Simulation summary

1. IrC2 (Immm), on the lattice of IrB2: LDA near-Fermi-level density of states (DOS, window half-width ≈ 0.4 eV) 0.492 states/eV per atom
2. In4Al2NSbAs4 (Pm): HSEsol calculated bandgap 0.00 eV
3. B2 In1 N2 P1 (I-4m2, No. 119): LDA volume per atom 10.4 Å³/atom
4. Au1 Ir1 Sc4 (P4/mmm, No. 123), lattice parameters set to Ti4IrAu values: r2SCAN (remark: doubtful: a missing or small moment may come from starting with too little spin, or none) net magnetization 0.00 μ_B/atom